single Zn interstitial in H-free a-SiOC containing 9% C, energetically preferred site of each cell, arithmetic mean over cells by DFT (r2SCAN) (remark: not checked against measurements; the glass is a bond-switching model) -> (2+/0) CTL above the VBM 1.68 eV
hydrogen adatom on free-standing single-layer 1T-SnSe₂ by dielectric-dependent range-separated hybrid r2SCAN (remark: depends on the cell's size; such values missed their lab check) -> (0/-) CTL above the VBM 2.01 eV, (0/-) CTL below the CBM 0.35 eV, ε(0/-1) vs. vacuum -5.03 eV
monoclinic zirconium dioxide in P2₁/c, #14, nitrogen substitutional on oxygen (NO), Wyckoff 4e, neighbour shell 3 × Zr + 1 × O, d_avg = 2.21 Å by hybrid DFT (HSE06) (remark: a charge may not be stable; the host's gap may be too narrow; not checked against measurements) -> (+/0) CTL above the VBM 2.02 eV, (+/0) CTL below the CBM 3.25 eV, (0/-) CTL above the VBM 2.06 eV, (0/-) CTL below the CBM 3.21 eV
an extra In atom in amorphous sp²-bonded BN, mean over cells' lowest sites by DFT (r2SCAN) (remark: not checked against measurements; the glass is a bond-switching model; charge or spin leaves the guest in some cells; an electronic state is unsure; inside a band) -> (3+/2+) CTL above the VBM -1.14 eV
interstitial S inside the layer in free-standing monolayer 2H-MoS2 by dielectric-dependent range-separated hybrid r2SCAN (remark: the same atoms are lower as another defect; such values missed their lab check) -> (0/-) CTL above the VBM 2.31 eV, (0/-) CTL below the CBM 0.44 eV, ε(0/-1) vs. vacuum -4.35 eV, (-/2-) CTL above the VBM 2.82 eV, (-/2-) CTL below the CBM -0.06 eV, ε(-1/-2) vs. vacuum -3.84 eV
magnesium oxide, magnesium vacancy complexed with a sodium substitutional on magnesium (VMg–NaMg), lowest formation energy configuration for each q by DD-r2SCAN (remark: not checked against measurements) -> (0/-) CTL above the VBM 1.76 eV, dε(0/-1)/dP, referenced to the VBM 1 meV/GPa, rate of change with pressure of E_C − E_T for the (0/-1) level 64 meV/GPa
Ag_Sn defect in a free-standing SnO monolayer by rev-vdW-DF2 (remark: such values missed their lab check) -> (-/2-) CTL above the VBM 3.50 eV, (-/2-) CTL below the CBM -0.46 eV, ε(-1/-2) vs. vacuum -2.08 eV
silicon, selenium-vacancy complex (VSi–SeSi), total spin moment of 1 μB in the +1 charge state and 2 μB in the 0 charge state by hybrid DFT (HSE06) (remark: the spin is unsure) -> (+/0) CTL above the VBM 0.56 eV, (+/0) CTL below the CBM 0.58 eV
sinoite (disilicon dinitride oxide), silicon vacancy (VSi), total spin moment of 1 μB in the -3 charge state and 0 μB in the -4 charge state by hybrid DFT (HSE06) (remark: an unsure charge correction) -> (3-/4-) CTL above the VBM 4.45 eV, (3-/4-) CTL below the CBM 2.15 eV
beta-silicon nitride, titanium substitutional on silicon (TiSi) by hybrid DFT (HSE06) (remark: less sure for a partly filled d or f shell; the carriers may be the host's own; a charge may not be stable; the host's gap may be too narrow; this method missed its lab check) -> (-/2-) CTL above the VBM 5.41 eV, (-/2-) CTL below the CBM 0.36 eV
2H-tungsten diselenide in P6₃/mmc, #194, nickel substitutional on tungsten (NiW) by G₀W₀@r2SCAN + r2SCAN+rVV10 relaxation energies (remark: less sure for a partly filled d or f shell; not converged with the cell's size; not checked against measurements) -> (+/0) CTL above the VBM 0.16 eV, (0/-) CTL above the VBM 0.64 eV
hafnia in Pca2₁, #29, interstitial carbon (Cᵢ) by DD-RSH-CAM (remark: a lower state may be missing; this method missed its lab check) -> (4+/2+) CTL above the VBM 3.41 eV, (4+/2+) CTL below the CBM 3.70 eV
nitrogen-on-oxygen substitutional defect in amorphous indium-gallium-zinc oxide (In:Ga:Zn molar ratio of 3:1:1), local environment of the original O: three Zn–O bonds (1.96, 2.06, 2.14 Å), one In–O bond (2.08 Å) by DFT (r2SCAN) (remark: a learned potential made the glass; not checked against measurements, and a related check on crystals missed; one site in one model; in a larger cell the conduction band may take its electrons) -> (+/-) CTL above the VBM 1.16 eV
diamond-cubic Ge in Fd-3m, Ag on Ge's site, net spin 1 μB at charge 0 and 2 μB at charge -1 by hybrid DFT (HSE06) (remark: the spin is unsure) -> (0/-) CTL above the VBM 0.25 eV, (0/-) CTL below the CBM 0.54 eV [experiment: Ge (Fd-3m): defect level above the valence band 0.13 eV (for Ag, acceptor, first of three levels), defect level below the conduction band 0.28 eV (for Ag, acceptor)]
wurtzite beryllium oxide, ruthenium substitutional on beryllium (RuBe) by G₀W₀@r2SCAN + r2SCAN relaxation energies (remark: less sure for a partly filled d or f shell; an unsure finite-size correction; the host's gap may be too narrow; not converged with the cell's size; not checked against measurements) -> (2+/+) CTL above the VBM 3.19 eV, (3-/4-) CTL above the VBM 9.78 eV
zinc-blende GeSi in F4̄3m, #216, nickel substitutional on germanium (NiGe) by DD-RSH-CAM (remark: less sure for a partly filled d or f shell; this method missed its lab check) -> (0/-) CTL above the VBM 0.20 eV, (0/-) CTL below the CBM 0.80 eV
HZO in Cmmm, #65, phosphorus substitutional on oxygen (PO), at the 4g position coordinated by 1 Hf and 2 Zr atoms, mean bond length 2.10 Å by r2SCAN with HSE06 band edges (remark: an unsure finite-size correction; the host's gap may be too narrow; this method missed its lab check) -> (5+/3+) CTL above the VBM 2.97 eV, (5+/3+) CTL below the CBM 2.33 eV
boron carbide in Cm, #8, sulfur substitutional on carbon (SC), at the 2a Wyckoff position with 6 B nearest neighbours, average distance 1.74 Å by DD-RSH-CAM (remark: a charge may not be stable) -> (0/-) CTL above the VBM 3.12 eV, (0/-) CTL below the CBM 0.90 eV, (-/2-) CTL above the VBM 3.32 eV, (-/2-) CTL below the CBM 0.70 eV
carbon in Fd3̄m, #227, zirconium substitutional (ZrC) by DD-RSH-CAM (remark: less sure for a partly filled d or f shell; not converged with the cell's size) -> (0/-) CTL above the VBM 4.94 eV, (0/-) CTL below the CBM 0.62 eV
4H-silicon carbide, gadolinium substitutional on carbon (GdC), at the 2a Wyckoff position with 4 Si nearest neighbours, average distance 1.89 Å by DD-RSH-CAM (remark: a charge may not be stable; an unsure finite-size correction; this method missed its lab check; 4f levels left out) -> (5+/4+) CTL above the VBM 0.16 eV, (5+/4+) CTL below the CBM 3.18 eV
InGaZnO4 in P2/m, interstitial O, with its cations ordered, net spin 1 μB at charge +1 and 0 μB at charge 0 by DD-r2SCAN -> (+/0) CTL above the VBM 1.28 eV, (+/0) CTL below the CBM 2.80 eV
Cu_Ga defect in a free-standing GaS monolayer by dielectric-dependent range-separated hybrid r2SCAN (remark: such values missed their lab check) -> (-/2-) CTL above the VBM 3.45 eV, (-/2-) CTL below the CBM 0.84 eV, ε(-1/-2) vs. vacuum -3.89 eV
isolated tellurium adatom on an unsupported 2H-WS₂ monolayer by hybrid DFT (HSE06) (remark: such values missed their lab check) -> (+/0) CTL above the VBM -0.14 eV, (+/0) CTL below the CBM 2.50 eV, ε(+1/0) vs. vacuum -6.25 eV, (0/-) CTL above the VBM 2.65 eV, (0/-) CTL below the CBM -0.28 eV, ε(0/-1) vs. vacuum -3.47 eV
Hf-site Al in free-standing 1T-HfS₂ single layer by r2SCAN+rVV10 (remark: depends on the cell's size; a carrier spreads over the cell; one charge is never the lowest in HSE06 (negative U); such values missed their lab check) -> (+/0) CTL above the VBM -0.20 eV, (+/0) CTL below the CBM 1.83 eV, ε(+1/0) vs. vacuum -6.91 eV, (0/-) CTL above the VBM 0.22 eV, (0/-) CTL below the CBM 1.40 eV, ε(0/-1) vs. vacuum -6.49 eV